DFT results

Calculations on rhombohedral CuGeAsS [R3m] with the study of doping limits (r2SCAN, against HSE06's band edges) yield an n-type pinning energy below the CBM of -0.48 eV and a p-type Fermi level limit above Ev of -0.77 eV.
Calculations on orthorhombic ordered Hg0.25Zn0.75O [Pmn21] with the study of doping limits (r2SCAN, against HSE06's band edges) yield an n-type pinning energy below the CBM of -1.29 eV, a p-type Fermi level limit above Ev of 0.23 eV and a lesser of the p-type doping limit above EV and the n-type doping limit below EC of -1.29 eV.
With the study of doping limits (r2SCAN+rVV10, against HSE06's band edges), we obtain for AgInSeS [I212121] an n-type pinning energy below the CBM of -0.11 eV and a p-type Fermi level limit above Ev of 0.12 eV.
With the study of doping limits (r2SCAN+rVV10, against HSE06's band edges), we obtain for hexagonal ScRbTe2 [P63/mmc] an n-type pinning energy below the CBM of -0.63 eV and a p-type Fermi level limit above Ev of -0.77 eV.
Calculations on orthorhombic Ca2Cs2SbAs [Pmma] with the study of doping limits (r2SCAN+rVV10, against HSE06's band edges) yield an n-type pinning energy below the CBM of -0.42 eV.
With the study of doping limits (r2SCAN+rVV10, against HSE06's band edges), we obtain for trigonal Mg12C15H16Br24 [P3] an n-type pinning energy below the CBM of 0.68 eV.
With the study of doping limits (r2SCAN+rVV10, against HSE06's band edges), we obtain for monoclinic Al2GaSb3 [Cc] an n-type pinning energy below the CBM of 0.16 eV, a p-type Fermi level limit above Ev of -0.64 eV and a lesser of the p-type doping limit above EV and the n-type doping limit below EC of -0.64 eV.
Calculations on rhombohedral ScBiTe3 [R3m] with the study of doping limits (r2SCAN+rVV10, against HSE06's band edges) yield an n-type pinning energy below the CBM of 0.67 eV and a p-type Fermi level limit above Ev of -0.32 eV.